| Formula | Space group | System | Functional | Remark | Result |
|---|---|---|---|---|---|
| Al5PAsSb3 | R3m, no. 160 | Ge atom occupying an Al lattice site (next to 3 P and 1 Sb), 1 in 20 | HISS | - | computed gap between filled and empty levels 0.000 eV |
| Ga4TeSe3 | P21/m | Sb substituting for Te, 1 in 4 | LDA | - | computed gap between filled and empty levels 0.000 eV |
| TiV2MoO10 | P4 | neutral Cu interstitial, 28-atom cell | HSE06 | - | computed gap between filled and empty levels 0.000 eV |
| chalcopyrite ZnGeAs2 | - | Si atom occupying an As lattice site, 1 in 16 | optB88-vdW | - | computed gap between filled and empty levels 0.000 eV |
| Ba2LaRh | P4/nmm | Y substituting for Ba (13-fold site), 1 in 16 | PBEsol | doubtful: the moment doesn't fit the electron count, so bands are partly filled on this k-mesh | computed gap between filled and empty levels 0.000 eV |
| stannite Cu2HgGeS4 | - | Bi atom occupying a S lattice site, 1 in 16 | PBEsol | - | computed gap between filled and empty levels 0.000 eV |
| VWMoMn | F-43m, no. 216 | Nb atom occupying a vanadium lattice site, 1 in 8 | mBEEF | - | computed gap between filled and empty levels 0.000 eV |
| Ge5S2Se2Te | Cm, no. 8 | neutral missing Se atom (site 2 of 2), 30-atom cell | HSE06 | - | computed gap between filled and empty levels 0.000 eV |
| PbPdF4 | I4/mcm, no. 140 | neutral missing Pd atom, 24-atom cell | r²SCAN | - | computed gap between filled and empty levels 0.511 eV |
| trirutile-type MgBi2O6 | - | Re atom occupying a Bi lattice site, 1 in 8 | HSE06 | - | computed gap between filled and empty levels 0.000 eV |
| tavorite LiNiSO4F | - | neutral S-on-Ni antisite (site 1 of 2), 32-atom cell | PBEsol | - | computed gap between filled and empty levels 0.826 eV |
| Hg4ZnSeTe4 | I-4, no. 82 | Cd atom occupying a Hg lattice site, 1 in 12 | r²SCAN | - | computed gap between filled and empty levels 0.000 eV |
| CuTa2O6 | P-1, no. 2 | Ti atom occupying a Ta lattice site, 1 in 8 | HSE06 | not the ground state | computed gap between filled and empty levels 1.953 eV; net spin moment of the cell 3 μB; largest spin moment on one atom 0.777 μB |
| RuAsSe | P21/c, no. 14 | Br atom occupying a Se lattice site, 1 in 12 | BEEF-vdW | - | computed gap between filled and empty levels 0.052 eV |
| rock-salt GaN | Fm-3m | Pb substituting for Ga, 1 in 27 | optB88-vdW | - | computed gap between filled and empty levels 0.000 eV |
| Cs2TlTiCl6 | Fm-3m, no. 225 | - | HSE06 | - | computed gap between filled and empty levels 2.643 eV; largest spin moment on one atom 0.892 μB |
| ReOF2 | - | 2D slab | r2SCAN+rVV10 | - | computed gap between filled and empty levels 0.000 eV |
| HfSn2S2Se4 | P3m1, no. 156 | P atom occupying a S lattice site (next to 3 Hf), 1 in 8 | CAM-B3LYP | - | computed gap between filled and empty levels 0.000 eV |
| GaAlB2N4 | P3m1 | Pb substituting for Ga (site 2 of 2), 12.5% Pb | PBE0 | - | computed gap between filled and empty levels 1.904 eV; net spin moment of the cell 1 μB; largest spin moment on one atom 0.290 μB |
| Cu2O | Pn-3m | Ru substituting for Cu, 1 in 16 | r2SCAN+rVV10 | - | computed gap between filled and empty levels 0.055 eV |
| CaV2O5 | P21/m, no. 11 | Ba atom occupying a Ca lattice site, 1 in 4 | GW (G₀W₀@r2SCAN) | - | computed gap between filled and empty levels 2.545 eV |
| CaIn2PbBr6 | R3, no. 146 | neutral Br-on-In antisite (site 2 of 2), 30-atom cell | Hartree-Fock | - | computed gap between filled and empty levels 7.279 eV |
| Cs2PdSeTe | Cm, no. 8 | Br atom occupying a Te lattice site, 1 in 7 | vdW-DF2 | - | computed gap between filled and empty levels 0.191 eV |
| CsICl6 | R-3m, no. 166 | S atom occupying a Cl lattice site, 1 in 24 | DD-RSH-CAM | - | computed gap between filled and empty levels 2.828 eV; net spin moment of the cell 1 μB; largest spin moment on one atom 0.762 μB |